Formula & System & Theory & Remark & out-of-plane IR intensity per cell [km/mol] \\
\hline
OH-terminated α-cristobalite SiO2(101) with 4.9 single Si-OH groups per nm² & band of the symmetric In-C stretch of CH3 bonded to In (one mode per cell) at the reacting site after the step Hf-O-H* + InMe3 → Hf-O-InMe2* + CH4 (earlier: HfCl4 binds at O-H and loses Cl as HCl, then H2O replaces the grafted group's Cl with OH, releasing HCl (three times)), 1.6 nm² per periodic cell & r2SCAN+rVV10 & not checked against measurements; the product may have lower forms & 0.1 \\